Computed values

Within DFT-LDA, Se4TaW in Cmmm, orthorhombic (remark: doubtful: it includes the strain energy of another functional's geometry) is found to have a formation energy per atom of -0.3 eV per atom.

Within DFT (PBEsol), AlBN4Y2 in Pm, monoclinic is found to have a V/N of 11 A^3/atom.

Within r2SCAN meta-GGA, Ca2O8TeW in I-4, tetragonal (-3% biaxial strain in the (100) plane, other dimensions held) is found to have a me* of 1.24 m0.

Ni2O4Zn in Imma, orthorhombic (-1.5% uniaxial strain along [100]) was studied in DFT (PBEsol), where its V/N equals 10 A^3/atom.

Within r2SCAN+rVV10, PtS4Sn in P-3m1, trigonal is found to have a me* of 0.45 m0.

Within PET-MAD-S 1.6 (machine-learned potential), C2NbTi in P4/mmm, tetragonal is found to have a formation energy per atom of -0.9 eV per atom.

Within Stillinger-Weber (force field), HgS2Zn in P3m1, trigonal is found to have a V/N of 22 A^3/atom.

Within AM05, cubic rubidium hexafluoromanganate(IV) (-0.8% biaxial strain in the (111) plane) is found to have a total magnetic moment per atom of 0.3 μ_B/atom.